DFT results

Formula & Space group & System & Functional & Remark & Result \\
\hline
O1-cobalt dioxide & P$\bar{3}$m1, no. 164 & - & r²SCAN+U+rVV10 & - & average phonon frequency of the Co atoms 348 1/cm; average phonon frequency of the O atoms 510 1/cm \\
Hf$_{7}$TiO$_{16}$ & P1, no. 1 & - & r²SCAN & - & temperature coefficient of the valence band edge at 300 K (fixed lattice) 0.39 meV/K; zero-point renormalization of the valence band maximum at fixed lattice parameters 261 meV; valence band edge shift at 300 K (fixed lattice) 322 meV \\
La$_{4}$Te$_{3}$S$_{4}$ & C2/m, no. 12 & - & r²SCAN + SOC & - & thermopower S (undoped, T = 900 K) -894 μV K⁻¹ \\
PbVO$_{3}$Cl & Pnma, no. 62 & - & r²SCAN and r²SCAN+rVV10 & - & static dielectric constant κ 25.4 \\
Ge(SeO$_{3}$)$_{2}$ & P2$_{1}$/c, no. 14 & - & r²SCAN & without LO-TO splitting & highest-frequency Γ mode without LO–TO splitting 856 1/cm \\
PdCrTiO6 & P42nm & - & r²SCAN & without LO-TO splitting & highest-frequency Γ mode without LO–TO splitting 774 1/cm \\
MgHfO$_{3}$ (magnesium hafnate) & R$\bar{3}$, no. 148 & 600 K & r²SCAN & - & lattice thermal conductivity κ$_{L}$ 4.3 W/mK; isotopically pure lattice thermal conductivity 4.3 W/mK; lattice thermal conductivity at a grain size of 100 nm 3.0 W/mK; phononic thermal diffusivity 1.3 mm²/s; volumetric heat capacity at constant volume 3.35 MJ/(m³ K); heat-capacity-weighted phonon–phonon linewidth in per cent of frequency 4.1 \\
Mg$_{3}$Co$_{2}$O$_{7}$ & Cmc2$_{1}$, no. 36 & - & r²SCAN+U and HSE06 & - & wavenumber of the most intense infrared band 495 1/cm; intensity of the strongest IR band 913 km/mol; total IR intensity 10223 km/mol; highest polar LO phonon frequency 725 1/cm \\